Calculated properties

tetragonal BrClRbTl (space group P4/mmm, No. 123), neutral missing Tl atom (v<sub>Tl</sub>), 32-atom cell, from the pure elements; PET-OMat-S (machine-learned potential); energy of formation: 1.49 eV
rhombohedral Li<sub>4</sub>N<sub>2</sub>Zn (space group R-3m, No. 166), neutral missing N atom (v<sub>N</sub>), 28-atom cell, from the pure elements; r²SCAN; energy of formation: 2.53 eV
tetragonal CaPd<sub>2</sub>Sc<sub>2</sub> (space group P4/mbm, No. 127), neutral H interstitial (H<sub>i</sub>), 30-atom cell, from the pure elements; WC (remark: doubtful: it includes the strain energy of another functional's geometry); energy of formation: -0.82 eV
Zr2InGa2 (space group P4/mbm), neutral Zr interstitial, 30-atom cell, from the pure elements; vdW-DF3-opt1 (remark: doubtful: it includes the strain energy of another functional's geometry); energy of formation: -0.22 eV
tetragonal AuMnPd<sub>2</sub> (space group P4/mmm, No. 123), neutral H interstitial (H<sub>i</sub>), 32-atom cell, from the pure elements; r2SCAN+rVV10 (remark: doubtful: it includes the strain energy of another functional's geometry); energy of formation: 0.13 eV
tetragonal Ba<sub>2</sub>PSb<sub>2</sub>Sc<sub>2</sub> (space group I4/mmm, No. 139), neutral Sc-on-Sb antisite defect (Sc<sub>Sb</sub>), 35-atom cell, from the pure elements; HSE06 (remark: doubtful: it includes the strain energy of another functional's geometry); energy of formation: 4.44 eV
rhombohedral N<sub>3</sub>NbTa<sub>5</sub> (space group R3, No. 146), neutral missing N atom (v<sub>N</sub>), 36-atom cell, from the pure elements; PET-OMat-S (machine-learned potential); energy of formation: 2.34 eV
orthorhombic Ge<sub>4</sub>Ir<sub>3</sub>La<sub>2</sub>Zn (space group C222, No. 21), neutral missing Ir atom (v<sub>Ir</sub>) (5-fold site), 30-atom cell, from the pure elements; mBEEF (remark: doubtful: it includes the strain energy of another functional's geometry); energy of formation: 1.87 eV